Relaxed structures from a DFT study of Ge on Si's site next to a vacancy of Si in SiC (P63mc)

They can include metastable forms and reference structures, such as a clean host or a free molecule. Learned potentials proposed many of the starting structures, and made any amorphous part.

A periodic cell (C80GeSi78, charge -2, net moment 2 μB), relaxed in HSE06:
159
Lattice="-6.1558 10.6622 0 7.6948 -2.6655 -10.0772 -12.3116 -5.3311 0" pbc="T T T"
Si 0.011 -5.328 -10.065
Si -7.692 2.661 -10.067
Si -4.569 2.691 -10.07
C -6.152 -5.332 -8.196
C -3.071 -5.334 -8.2
C -7.693 -2.667 -8.192
C -4.613 -2.665 -8.195
C -1.536 -2.665 -8.192
C 1.54 -2.662 -8.186
C 4.617 -2.665 -8.191
C -9.235 -0.002 -8.191
C -6.158 -0.001 -8.193
C -3.075 0.002 -8.193
C 0 0.002 -8.191
C 3.077 0.001 -8.194
C -10.773 2.661 -8.196
C -7.701 2.656 -8.184
C -4.632 2.652 -8.157
C -1.526 2.659 -8.177
C 1.54 2.664 -8.19
C -6.15 5.337 -8.183
C 0 5.33 -8.189
C -3.077 5.354 -8.169
Si -4.607 -6.224 -7.565
Si -6.151 -3.554 -7.562
Si -3.073 -3.558 -7.558
Si 0.002 -3.554 -7.553
Si -7.692 -0.887 -7.563
Si -4.613 -0.883 -7.565
Si -1.54 -0.886 -7.56
Si 1.534 -0.888 -7.563
Si 4.616 -0.891 -7.566
Si -9.235 1.775 -7.555
Si -3.075 1.784 -7.558
Si -0.005 1.779 -7.557
Si 3.078 1.777 -7.561
Si -7.685 4.437 -7.56
Si -4.607 4.439 -7.557
Si -1.547 4.439 -7.564
Si 1.536 4.441 -7.561
Si -0.002 7.106 -7.56
Si -6.156 1.775 -7.545
Si -3.077 7.109 -7.549
C -7.696 -6.221 -5.681
C -9.228 -3.555 -5.664
C -6.151 -3.556 -5.674
C -3.072 -3.559 -5.676
C -10.77 -0.89 -5.663
C -7.693 -0.885 -5.671
C -4.616 -0.884 -5.679
C -1.539 -0.89 -5.665
C 1.535 -0.891 -5.67
C -12.31 1.777 -5.664
C -9.234 1.775 -5.663
C -6.161 1.772 -5.652
C -3.074 1.775 -5.657
C 0.007 1.774 -5.656
C -10.758 4.434 -5.688
C -7.684 4.436 -5.69
C -4.614 4.444 -5.657
C -1.535 4.443 -5.66
C -6.155 7.108 -5.66
C -3.076 7.116 -5.652
Si -6.126 -5.338 -5.061
Si -10.768 -2.668 -5.038
Si -7.684 -2.66 -5.047
Si -4.607 -2.679 -5.043
Si -1.545 -2.672 -5.035
Si -9.231 0.002 -5.039
Si -6.151 -0.001 -5.034
Si -3.08 -0.003 -5.036
Si -0.002 -0.003 -5.038
Si 3.077 -0.007 -5.047
Si -13.847 2.671 -5.033
Si -10.769 2.671 -5.037
Si -7.695 2.673 -5.031
Si -4.618 2.665 -5.039
Si -1.537 2.665 -5.04
Si -9.229 5.327 -5.005
Si -6.161 5.325 -5.034
Si -3.077 5.332 -5.039
Si 0.001 5.332 -5.04
Si -4.619 7.995 -5.036
C -9.287 -5.359 -3.17
C -7.692 -2.604 -3.172
C -4.617 -2.485 -3.219
C -9.233 0.003 -3.151
C -10.762 2.653 -3.153
C -12.389 5.207 -3.246
C -9.148 5.279 -3.214
C -7.694 7.994 -3.152
C -10.768 -2.668 -3.148
C -12.305 -0.001 -3.149
C -6.158 0.013 -3.146
C -3.072 0.006 -3.146
C -0.01 -0.004 -3.149
C -13.848 2.655 -3.144
C -7.696 2.657 -3.145
C -4.615 2.667 -3.148
C -1.534 2.668 -3.149
C -6.145 5.335 -3.146
C -3.071 5.328 -3.148
C -4.62 7.989 -3.148
Si -10.785 -4.451 -2.522
Ge -7.661 -4.439 -2.504
Si -12.308 -1.776 -2.521
Si -9.23 -1.766 -2.521
Si -6.149 -1.771 -2.507
Si -3.075 -1.795 -2.509
Si -13.848 0.885 -2.52
Si -10.764 0.895 -2.522
Si -7.692 0.898 -2.52
Si -4.616 0.888 -2.521
Si -1.543 0.889 -2.521
Si -15.393 3.543 -2.523
Si -12.28 3.544 -2.509
Si -9.243 3.609 -2.536
Si -6.165 3.559 -2.526
Si -3.078 3.553 -2.522
Si -7.749 6.199 -2.537
Si -4.62 6.212 -2.522
Si -6.164 8.874 -2.521
C -10.773 -4.446 -0.627
C -12.31 -1.777 -0.627
C -9.23 -1.777 -0.626
C -6.158 -1.772 -0.619
C -13.85 0.887 -0.624
C -10.77 0.89 -0.625
C -7.694 0.893 -0.623
C -4.617 0.889 -0.624
C -1.54 0.888 -0.625
C -15.389 3.552 -0.627
C -12.31 3.556 -0.619
C -9.237 3.562 -0.63
C -6.158 3.555 -0.627
C -3.078 3.553 -0.626
C -13.851 6.219 -0.551
C -7.702 6.218 -0.63
C -4.618 6.218 -0.624
C -9.235 8.884 -0.62
C -6.157 8.881 -0.626
C -10.793 6.23 -0.5
Si -10.767 -2.667 -0.006
Si -12.307 0.002 -0.004
Si -9.23 0.002 -0.003
Si -6.157 -0.004 -0.001
Si -3.081 -0.012 -0.004
Si -13.842 2.673 -0.005
Si -10.766 2.68 -0.009
Si -7.708 2.678 -0.01
Si -4.623 2.666 -0.006
Si -1.538 2.664 -0.005
Si -6.173 5.335 -0.01
Si -3.079 5.332 -0.004
Si -9.289 5.363 -0.031
Si -10.779 7.946 -0.013
Si -7.705 7.985 -0.009
Si -4.618 7.995 -0.005
Si -6.157 10.656 -0.005

A periodic cell (C80GeSi78, charge -3, net moment 1 μB), relaxed in HSE06:
159
Lattice="-6.1558 10.6622 0 7.6948 -2.6655 -10.0772 -12.3116 -5.3311 0" pbc="T T T"
Ge -4.618 2.712 -10.063
Si -1.508 2.696 -10.066
C -6.16 -5.329 -8.187
C -3.086 -5.334 -8.188
C -7.695 -2.667 -8.19
C -4.617 -2.662 -8.193
C -1.537 -2.665 -8.19
C 1.54 -2.671 -8.193
C 4.615 -2.672 -8.19
C -9.228 -0.002 -8.186
C -6.155 0.002 -8.19
C -3.075 0.007 -8.189
C 0.003 0.004 -8.185
C 3.077 -0.005 -8.191
C -10.776 2.663 -8.186
C -7.697 2.665 -8.191
C -1.532 2.669 -8.18
C 1.542 2.666 -8.188
C -6.16 5.329 -8.192
C 0.003 5.329 -8.186
C -4.62 2.671 -8.114
C -3.08 5.316 -8.015
Si -4.622 -6.223 -7.56
Si -6.155 -3.556 -7.56
Si -3.074 -3.553 -7.564
Si 0.014 -3.563 -7.568
Si -7.693 -0.889 -7.557
Si -4.613 -0.883 -7.56
Si -1.535 -0.888 -7.561
Si 1.538 -0.909 -7.567
Si 4.612 -0.908 -7.568
Si -9.236 1.778 -7.561
Si -0.003 1.781 -7.555
Si 3.075 1.77 -7.563
Si -7.684 4.449 -7.566
Si 1.529 4.449 -7.562
Si -1.577 4.47 -7.566
Si -3.079 7.052 -7.583
Si -0.014 7.098 -7.565
Si -6.156 1.782 -7.546
Si -3.07 1.791 -7.546
Si -4.581 4.477 -7.549
C -7.696 -6.217 -5.667
C -9.236 -3.558 -5.671
C -6.154 -3.552 -5.671
C -3.078 -3.553 -5.674
C -10.764 -0.89 -5.66
C -7.692 -0.89 -5.666
C -4.615 -0.884 -5.672
C -1.54 -0.89 -5.666
C 1.534 -0.889 -5.665
C -12.313 1.775 -5.659
C -9.234 1.776 -5.663
C -6.164 1.773 -5.657
C -3.073 1.782 -5.654
C 0.003 1.773 -5.657
C -10.776 4.442 -5.665
C -7.698 4.439 -5.669
C -6.152 7.104 -5.667
C -4.644 4.431 -5.631
C -1.509 4.427 -5.638
C -3.078 7.134 -5.649
Si -3.076 5.331 -5.085
Si -6.162 -5.328 -5.041
Si -7.696 -2.669 -5.041
Si -4.615 -2.658 -5.031
Si -1.534 -2.672 -5.04
Si -12.31 -0.007 -5.033
Si -9.229 -0.003 -5.035
Si -6.153 0 -5.032
Si -3.078 0.005 -5.033
Si -0.003 -0.005 -5.035
Si 3.072 -0.005 -5.045
Si -10.776 2.664 -5.04
Si -7.695 2.667 -5.034
Si -4.623 2.67 -5.03
Si -1.532 2.67 -5.026
Si 1.539 2.664 -5.037
Si -9.229 5.332 -5.048
Si -6.156 5.326 -5.031
Si -4.612 7.994 -5.037
Si -1.548 7.996 -5.041
C -9.243 -5.335 -3.157
C -7.703 -2.671 -3.176
C -4.618 -2.65 -3.165
C -6.15 0.004 -3.166
C -3.084 0.002 -3.165
C -10.766 2.669 -3.152
C -12.317 5.335 -3.157
C -9.224 5.334 -3.173
C -3.074 5.33 -3.161
C -7.692 7.987 -3.169
C -10.775 -2.666 -3.148
C -12.303 0.004 -3.14
C -9.227 0 -3.146
C -0.009 -0.006 -3.146
C -13.847 2.667 -3.15
C -7.695 2.667 -3.147
C -4.617 2.66 -3.141
C -1.539 2.659 -3.138
C -6.157 5.332 -3.141
C -4.621 7.997 -3.144
Si -10.784 -4.446 -2.517
Si -7.705 -4.43 -2.532
Si -12.315 -1.778 -2.514
Si -9.224 -1.781 -2.505
Si -6.166 -1.775 -2.471
Si -3.07 -1.776 -2.47
Si -13.853 0.887 -2.524
Si -10.764 0.892 -2.513
Si -7.679 0.881 -2.503
Si -4.616 0.874 -2.513
Si -1.556 0.876 -2.5
Si -15.391 3.552 -2.521
Si -12.308 3.556 -2.522
Si -9.229 3.568 -2.515
Si -6.153 3.554 -2.515
Si -3.08 3.554 -2.521
Si -10.762 6.249 -2.545
Si -7.695 6.228 -2.517
Si -4.612 6.217 -2.524
Si -6.17 8.876 -2.502
C -6.322 -1.702 -0.702
C -10.709 6.072 -0.725
C -13.918 6.257 -0.651
C -9.073 8.957 -0.699
C -10.792 -4.443 -0.623
C -12.326 -1.766 -0.621
C -9.283 -1.777 -0.616
C -13.855 0.882 -0.625
C -10.766 0.895 -0.62
C -7.697 0.917 -0.615
C -4.618 0.88 -0.626
C -1.541 0.914 -0.612
C -12.313 3.503 -0.639
C -15.376 3.556 -0.624
C -9.223 3.566 -0.62
C -6.15 3.556 -0.62
C -3.085 3.553 -0.623
C -7.668 6.225 -0.625
C -4.605 6.219 -0.624
C -6.118 8.874 -0.612
Si -10.792 -2.662 -0.002
Si -7.678 -2.622 -0.023
Si -6.153 -0.061 -0.023
Si -3.085 -0.062 -0.02
Si -12.307 0.006 -0.005
Si -9.223 -0.001 -0.008
Si -0.019 -0.008 -0.006
Si -4.62 2.643 -0.007
Si -16.914 2.668 -0.002
Si -13.848 2.658 -0.005
Si -10.761 2.673 -0.003
Si -7.694 2.67 0
Si -1.545 2.668 -0.002
Si -15.404 5.34 -0.008
Si -6.149 5.336 -0.005
Si -3.078 5.324 -0.004
Si -7.725 8.024 -0.017
